Computed values

Compound & Symmetry & Method & Strongest infrared line wavenumber [cm-1] & Integrated molar absorption coefficient of the strongest IR band [km/mol] & sum of infrared (IR) band intensities [km/mol] & Maximum polar-mode LO frequency ωLO [cm-1] \\
\hline
InCl3 & C2/m & r²SCAN+rVV10 and r²SCAN & 237 & 119 & 574 & 301 \\